Simulation summary

the reaction Ni(dmap)2* + H* → Ni(dmap)* + Hdmap* on Si-terminated NiSi2(111) (Hdmap: 1-dimethylamino-2-propanol, dmap: 1-dimethylamino-2-propoxide) was studied in r2SCAN+rVV10//rev-vdW-DF2 (remark: this method puts whole depositions too far uphill), where its reaction energy (each species adsorbed separately) equals -2.30 eV.